Calculated properties

DFT (LDA) gives Sc₄FeGa (space group #15) an electronic DOS in a window of about ±0.4 eV centered on the Fermi energy of 1.001 states/eV per atom.
DFT (r2SCAN) predicts that a neutral Sc vacancy in ScCu2Si2 (space group I4/mmm) (25-atom cell) has an average outward displacement of the defect's nearest neighbors of 0.000 angstrom and a maximum displacement of a host atom from its unrelaxed position of 0.058 angstrom.
DFT (LDA) predicts that the point defect As(Ag) in L1₂-ordered Pt₃Ag (1 in 8) has an electronic DOS in a window of about ±0.4 eV centered on the Fermi energy of 0.866 states/eV per atom.
HSE12s predicts that Ga8P7As (space group R3) has a calculated largest gap near EF of 0.720 eV and a calculated occupied-unoccupied gap of 0.720 eV.